DFT results

schafarzikite-type MgSb2O4, N substitutional on O, 8g (0.18, 0.68, 0.25)
functional: r²SCAN with HSE06 band edges
number of unpaired spins in charge state +2: 1
number of unpaired spins in charge state +1: 0.00
number of unpaired spins in charge state 0: 1
number of unpaired spins in charge state -1: 0.00